[r²SCAN+rVV10//rev-vdW-DF2] SiH3CH3* → SiH2CH3* + H* on the Si-terminated CoSi2(111) surface with 0.7 iPr-DAD/nm² preadsorbed, 1.49 nm² cell, iPr-dad: 1,4-diisopropyl-1,4-diazabutadiene (remark: not checked against measurements): ΔE_rxn (species adsorbed separately) = -1.24 eV
[r²SCAN] amorphous mixed oxide of indium, gallium and zinc in the atomic proportions 3:2:1, O atom (bonded to 2 In and 1 Ga; 3.30 Å from the defect) at an O vacancy (charge 0; the missing O was bonded to 2 In and 1 Ga; nearest metals In at 1.7 Å, In at 1.9 Å, Ga at 2.6 Å, Ga at 3.1 Å and Ga at 3.4 Å) (remark: not checked against measurements; a learned potential made the glass; with the core hole its sign may differ): initial-state O 1s binding energy relative to the average for oxygen in the defect-free film = -0.39 eV, defect-induced initial-state shift in the O 1s binding energy of the same atom = -0.24 eV
[PBEsol (partly with r²SCAN force constants) + T-matrix and Boltzmann transport] 4H-SiC in P63mc, N interstitial defect (N(i)), 4H polytype, -1 charge state, free-carrier scattering neglected, directionally averaged (remark: the same calculation in r2SCAN missed its lab check on dopants that give free carriers; the defect's scattering is probably a little low; rough, as it's largely extrapolated to long waves; from a small supercell, whose images affect the defect strongly): 300 K lattice thermal conductivity at a defect density of 1E21 cm-3 = 54.9 W m⁻¹ K⁻¹
[PBEsol on HSE06 geometries] beta-Ga2O3 in C2/m, W on Ga's site, charge +1, spin 1, on the Ga site with 6 O at a mean 2.00 Å, about C1 symmetry, nucleus: Ga with 6 O at 1.91 to 2.13 Å, 3.13 Å from the atom with the most spin: ⁶⁹Ga quadrupole coupling constant = 9.07 MHz, local spin population from Voronoi analysis = 0.019 electrons
[r²SCAN+rVV10] free-standing 1H-MoS2 monolayer with one top-face S monovacancy and a single O atom on the sheet, permeation TS (remark: bonds of the sheet break open; the guest pulls one of the sheet's atoms from its place): max. harmonic vib. freq. of the guest (frozen host) = 695 cm⁻¹, 2nd highest harmonic vibrational frequency of the guest (sheet fixed) = 528 cm⁻¹, wavenumber of the guest's 3rd highest vibration in the harmonic approximation (sheet immobilized) = 188 cm⁻¹
[RPBE//rev-vdW-DF2] the reaction SiH2I2* → SiHI2* + H* on Si-terminated tetragonal WSi2(112) precovered with 6.4 CH per nm², 1.24 nm² cell (remark: the surface itself rearranges; the layer rearranges into a higher form than its reference, and a lower one may exist; the saddle is mainly another motion than the bond's breaking): activation barrier for the back reaction starting from separately adsorbed products = 1.55 eV, ΔE_a,app (covered − clean), with gas-phase reference states = 0.60 eV
[harmonic transition-state theory on RPBE//rev-vdW-DF2] the reaction Al(CH3)2(Cp)* → Al(CH3)(Cp)* + CH3* on Al-terminated RuAl(100) (remark: an adsorbate's ring lies on the surface, and has nearly left its metal): log10 of the forward rate coefficient in s⁻¹ at 200 °C = 4.9, log10 of the forward rate coefficient in s⁻¹ at 300 °C = 6.4, log10 of the forward rate coefficient in s⁻¹ at 400 °C = 7.4
[HSE] interstitial H near the interface of amorphous La2O3 on amorphous HfO2, 0.1 Å into the amorphous La2O3 from interface 1, bonded to 1 O at charge +1, bonded to 1 Hf + 2 La at charge -1 (remark: one site in one model): integrated spin density in charge state +1 = 0.00 μ_B, nearest-neighbor distance of the H atom, to O, charge state +1 = 0.965 Å, partial charge of the hydrogen atom from intrinsic atomic orbitals, charge state +1 = 0.37 e
[DD-r²SCAN] m-HfO2, W on the Hf site adjacent to the Hf vacancy (W(Hf)–V(Hf)), net magnetization 0 μB (q = -2), 1 μB (q = -3) (remark: such barriers missed their lab check, and real ones can be far lower): classical electron trapping barrier from configuration-coordinate potential energy curves, defect charge -2 before capture = 0.54 eV, Marcus activation energy for electron capture by the defect in charge state -2 = 0.41 eV
[HSE] vacant oxygen site near the boundary between the Al2O3 overlayer and indium-terminated InAs(001), 4.5 Å into the amorphous Al2O3 from interface 2, the lower cation-terminated (001) face of InAs against Al2O3, at a site bonded to 3 Al (remark: one site in one model; one charge is only metastable; includes a wider rearrangement of the stack; a nearby site is lower; a lower state of another sort isn't counted; a lower structure may be missing; this method missed its lab check): E_t − E_v (+2/0), a-Al2O3 = 3.62 eV, conduction band minimum of amorphous Al2O3 minus the (+2/0) charge transition level = 1.82 eV
[GGA-PBEsol] Hf at the Cu/TiN coincidence phase boundary with (111) planes facing each other and Ti-terminated TiN, 1 solute per 0.66 nm², 4:3 surface unit cell match, twist angle 30°, TiN strain -2.4% and -2.4% (remark: the same calculation in r2SCAN missed its lab check; an idealized interface, with no sites tried inside the TiN; the conductor would break within itself first): Δ(2γ_int) per solute atom in the Rice-Wang model, solute on the TiN fracture surface (negative = embrittling) = 1.20 eV
[r²SCAN] amorphous In-Ga oxide (In:Ga = 2:1), In atom (bonded to 6 O; 3.31 Å from the defect) at an O vacancy holding one H (charge +1; as H on metal; the missing O was bonded to 1 In and 2 Ga; nearest metals Ga at 1.8 Å, Ga at 2.0 Å, In at 2.6 Å, In at 3.3 Å and In at 3.3 Å) (remark: not checked against measurements; a learned potential made the glass; without the cell's charged background, about 0.2 eV higher per unit of positive charge; with the core hole its sign may differ): initial-state In 1s binding energy relative to the average for indium in the defect-free film = 0.31 eV, defect-induced initial-state shift in the In 1s binding energy of the same atom = 0.13 eV
[r²SCAN] amorphous Ga-Zn oxide (Ga:Zn = 2:1), O atom (bonded to 2 Ga and 1 Zn; 3.62 Å from the defect) at an O vacancy holding one H (charge -1; as H on metal; the missing O was bonded to 2 Ga and 1 Zn; nearest metals Ga at 1.7 Å, Zn at 2.0 Å, Ga at 2.5 Å, Zn at 3.0 Å and Ga at 3.1 Å) (remark: not checked against measurements; a learned potential made the glass; metals trap two of the electrons; without the cell's charged background, about 0.2 eV higher per unit of positive charge; with the core hole its sign may differ): initial-state O 1s binding energy relative to the average for oxygen in the defect-free film = -0.22 eV, defect-induced initial-state shift in the O 1s binding energy of the same atom = -0.73 eV
[DLPNO-CCSD(T)/CBS//B3LYP-D4 plus ωB97M-V/SMD solvation] cleavage of the Si–Si bond in the Si cluster model SiH(SiH3)(OH)-SiH3 by aqueous NH2O⁻, extra explicit waters: 3, etchant: 1 M, mechanism: associative (remark: this method missed its lab check): Gibbs free energy barrier at 25 °C (largest rise from the reactants or any preceding minimum) = 38.7 kJ mol⁻¹, log10 of the pseudo-first-order Eyring rate constant per bond in s⁻¹ at 25 °C and 1 mol/L etchant = 6.0
[rev-vdW-DF2] CH2C(O)CHC(CH)O_ads on rhodium (100): minimum bond length from adsorbed-species carbon to surface rhodium = 2.01 Å, minimum bond length from adsorbed-species oxygen to surface rhodium = 2.08 Å, r_max(C–C), adsorbate-internal bonds = 1.49 Å, maximum C-O bond length within the adsorbate = 1.34 Å
[PBE0-D3(BJ)//ωB97X-D3(BJ)] gaseous ZrCl3(NiPr2), name: trichloro(diisopropylamido)zirconium (remark: not checked against measurements): IP_vert = 8.62 eV, IE_ad = 8.09 eV, electron affinity (vertical) = 0.44 eV, adiabatic electron affinity EA_ad = 1.00 eV, VDE of the anion = 1.57 eV